Computed values

Crystal  Space group  System  Functional  Result
(1 1 0)-oriented MnP-type ZrTe surface  Pnma  5.0 Å thick layer  r2SCAN+D3(BJ)-ATM+SOC  computed Eg 0.00 eV
TaMo6  R-3m  (0001) surface, 6.4 Å film  DFT-PBEsol  surface formation energy 3.57 J/m2